Simulation summary

MgS3Zn2, (010) surface slab, roughly 12 Å in thickness, corresponding to a {110} face of the cubic parent
functional: revPBE+D3(BJ)
ionization potential: 5.9 eV

BrCl3PdPt, isolated sheet
functional: HSE06
ionization potential: 7.2 eV

orthorhombic indium monosulfide (001), 3.9 Å thick
functional: PBEsol
ionization potential: 5.6 eV

orthorhombic tridymite (silica) in C222_1, (110) slab, 13.2 Å thick
functional: LDA
ionization potential: 6.8 eV
expt.: SiO2 (amorphous): ionisation energy 9.4 eV

InGaSe2 in P63mc, sheet, 3 layers
functional: r²SCAN+D4
remark: doubtful
ionization potential: 6.0 eV

AsBBiIn (11-20) in R3m, 8.3 Å thick
functional: PBE
ionization potential: 4.4 eV

Cd2HgSTe2 (010) in Imm2, 4.5 Å thick
functional: r2SCAN
ionization potential: 5.4 eV

InBr (indium(I) bromide) in Cmcm, (010) slab, 18.1 Å thick
functional: HSE06
ionization potential: 4.5 eV